First-principles data

r2SCAN+rVV10 run on α-Al2O3(0001) slab with a fluorinated surface holding 10.2 F per nm², ligand transfer F* + HCOOH → HCOO* + HF, which hands HCOO to a top Al atom (originally bonded to 2 O and 2 F), 1.37 nm² cell (remark: the starting site has a lower form) finished: new O–Al bond length in the product = 1.86 angstrom